DFT results

oxygen at the coincidence-lattice interface between the (111) face of Cu and the (0001) face of Ru (0.72 nm² of interface per solute atom, supercell with 13:12 surface cells, rotation angle 16.1°, in-plane strains in Ru of -2.7% and -2.7%) was studied in RPBE (remark: the same calculation in r2SCAN missed its lab check; an idealized interface, with no sites tried inside the Ru; the conductor would break within itself first), where its Rice-Wang embrittlement energy per solute atom, signed negative for embrittlers and positive for cohesion enhancers, solute ending up on the Cu fracture surface equals -0.96 eV.
Within r2SCAN + spin-orbit coupling + Boltzmann transport with a constant mean free path, hexagonal Sb3SiZr5 (space group P63/mcm) (r²SCAN geometry) (remark: the same calculation in r2SCAN missed its lab check) is found to have an ordinary low-field Hall coefficient RH for B ∥ a at 295 K (negative for electrons) of -22.4 ×10⁻¹⁰ m³/C, a RH (ordinary, B → 0, B ∥ c, T = 295 K, negative if electron-like) of -3.50 ×10⁻¹⁰ m³/C and a low-field ordinary Hall constant at 295 K, averaged over field directions (positive if hole-like) of -16.1 ×10⁻¹⁰ m³/C.
Within r2SCAN+rVV10, a freestanding rutile-type TiO2 (P42/mnm) nanosheet with (110) faces and a thickness of 4 cation layers (2×1 slab, +2 O (as peroxide) per surface per 38 Å² cell) (remark: not checked against measurements) is found to have an average bond length of 2-fold coordinated surface O of 1.81 Å, an average Bader charge on surface O atoms bonded to 2 cations of -1.01 e, an average bond length of 3-fold coordinated surface O of 1.95 Å, an average Bader charge on surface O atoms bonded to 3 cations of -1.17 e, a mean bond length of peroxide O bound to 2 cations (at the surface) of 2.06 Å and a mean Bader charge of peroxide O bound to 2 cations (at the surface) of -0.56 e.
OsOF⁺ → OsF⁺ + O (gas phase) was studied in ωB97M-V//ωB97X-D3(BJ) (remark: not checked against measurements; a ground state's spin is unsure; spin-contaminated), where its fragmentation energy at 0 K equals 5.19 eV.
An Al atom (bonded to 2 C, and to 2 Ru of the surface) of intact adsorbed AlHMe2 on clean (110) surface of RuAl (1.00 nm⁻² coverage) was studied in r2SCAN+rVV10 (remark: partly dissociated, with a bond stretched by over 18%; at best metastable, as a reacted form is lower), where its aluminum–carbon bond length equals 1.98 Å, its length of the shortest bond from aluminum to surface ruthenium equals 2.56 Å, its longest Al–Ru(surf) bond length equals 2.70 Å and its height relative to the topmost heavy atom of the surface before adsorption equals 2.2 Å.
Within DFT-r2SCAN, a freestanding 0.78 nm thick membrane with (110) surface orientation, made of cubic trimolybdenum silicide (space group Pm-3n) (9 atomic planes, both outermost planes Si, [001] transport at 300 K) (remark: not checked against measurements) is found to have a ballistic electrical conductance per unit width with a rigid -0.2 eV shift of the Fermi level of 4.00 G₀/nm, a ballistic electrical conductance per unit width with a rigid -0.1 eV shift of the Fermi level of 5.10 G₀/nm, a ballistic electrical conductance per unit width with a rigid +0.1 eV shift of the Fermi level of 5.21 G₀/nm and a ballistic electrical conductance per unit width with a rigid +0.2 eV shift of the Fermi level of 5.98 G₀/nm.
Within DFT-r2SCAN, the hcp Ru(0001) / Pd3Si-terminated Fe2P-type Pd2Si(0001) junction (stack given from the bottom upwards, 16:3 matched surface cells, coherency strain up to 1.8%, azimuthal misorientation 21° between successive crystals' close-packed rows) (remark: an idealized interface) is found to have an areal Bader charge density of the bottom Ru of -0.4 e/nm² and a net Bader charge per area of the upper Pd2Si of 0.4 e/nm².
Within ωB97M-V//ωB97X-D3(BJ), the gas-phase dissociation SnMe(OMe)3⁻ → Sn(OMe)3⁻ + CH3 (remark: not checked against measurements) is found to have a fragmentation energy at 0 K of 0.36 eV.
The reaction O-Zr(NMe2)3* + H → O-Zr(NMe2)2* + HNMe2 (ligand's removal by a hydrogen atom; following O-H* + Zr(NMe2)4 → O-Zr(NMe2)3* + HNMe2; the grafted Zr is bonded to one O and one OH of the surface) on α-cristobalite SiO2(101) with 4.9 single silanols per nm² (1.63 nm² cell) was studied in r2SCAN+rVV10, where its TS distance between the H and N atoms that become bonded equals 1.51 Å, its d(Zr–N) at the TS (bond cleaved) equals 2.23 Å and its lower bound on the TS imaginary frequency equals 803 cm^-1.
Within transition-state theory on HSE06-D3(BJ)//r2SCAN+rVV10, HfCl4 adsorbed on a full inhibitor layer of pyrrole (bound by pyrrole + OH* → C4H4N* + H2O; 3.3 per nm²), less one molecule per cell, on amorphous HfO2 with 6.7 OH/nm² (in-plane cell area 1.19 nm², pressure of the gas 10 Pa) (remark: not checked against measurements; one patch of a glass that a learned potential made; with estimated vibrations) is found to have a log10 θeq of the intact molecule at 250 °C, neglecting reactions of 0.0.
Within CCSD(T) with measured sublimation enthalpies and rev-vdW-DF2's formation energy of the solid, the reaction Al(C2H5)3(g) + Ni(CO)4(g) → NiAl(s) + 3 C2H4(g) + 4 CO(g) + 3/2 H2(g) is found to have a heat of reaction at 298 K (ΔH) of 2.82 eV.
Fe impurity in tetragonal copper dialuminide (space group I4/mcm) (rich conditions defined by equilibrium with the elemental solids or by vacancy formation energies falling to zero, other intermetallic or compound phases disregarded) was studied in DFT-r2SCAN (remark: this method missed its lab check; this route is in doubt), where its equilibrium activation energy Q for diffusion via Al vacancies in the Cu-rich limit, measured from its lowest-energy site equals 2.22 eV and its equilibrium activation energy Q for diffusion via Al vacancies in the Al-rich limit, measured from its lowest-energy site equals 3.19 eV.
The reaction [CH3O3S]* + Mo(CO)6 → [CH3O3S]Mo(CO)5* + CO at a full inhibitor layer of methanesulfonic acid (bound by MeSO3H → CH3SO3* + ½ H2; 5.9 per nm²) on bare Mo(110) (1.54 nm² cell) was studied in r2SCAN+rVV10, where its q_Bader of the reacting O atom at the transition state equals -1.41 e, its q_Bader of the reacting Mo atom at the transition state equals 1.44 e and its q_Bader of the reacting C atom at the transition state equals 1.17 e.
Within r2SCAN+rVV10, a Cl atom (bonded to Zn of the surface; accepting an H bond from O) of reacted GaCl3 (split into Cl2Ga (on O) and Cl (on Zn)) on amorphous InGaZnO4 with 6.9 OH per nm² (coverage 0.86 per nm²) (remark: one small patch, and a learned potential made the glass; the surface is metastable, as it has a lower form; other products may be lower) is found to have a distance from adsorbate Cl to the bonded surface Zn atom of 2.28 Å, a H···A contact length of the accepted hydrogen bond (D = O) of 1.94 Å and a height relative to the topmost heavy atom of the surface before adsorption of -1.3 Å.
Within ωB97M-V/SMD//B3LYP-D4, the second intermediate in the aqueous cleavage of the Si-N bond of Si(OH)2F-NHSiH3 (a cluster model of silicon nitride) by water (3 further explicit waters, in pure water, associative path; at this point: adduct) is found to have a WBI of the Si–N bond to the leaving group of 0.76, a charge of the central Si in Knizia's intrinsic atomic orbital scheme of 1.87 e and an IAO partial charge of the leaving nitrogen atom of -1.19 e.
A vacant magnesium site (VMg) in cubic magnesium oxide (space group Fm-3m) (charge +1, spin 3/2, about C2v symmetry, nucleus: O with 6 Mg at 2.07 to 2.14 Å, 2.94 Å from the atom with the most spin, mean of 8 alike) was studied in DFT-HSE06 (remark: HSE06, which gave the structure, may spread the hole too far), where its net p-electron spin within the atom's projector augmented-wave sphere equals 0.026 electrons.